First-principles data

r2SCAN on HSE06 geometries run on cubic boron nitride, (Va_{N} + Mg_{B}) complex, charge +1, spin 1/2, about C3v symmetry, nucleus: B with 4 N at 1.54 to 1.61 Å, 2.37 Å from the atom with the most spin, mean of 6 alike (remark: in a test radical the isotropic part was over 25% off the all-electron value) finished: isotropic hyperfine parameter a for ¹¹B = 6.03 MHz, b(¹¹B) (A∥ = a + 2b) = 1.02 MHz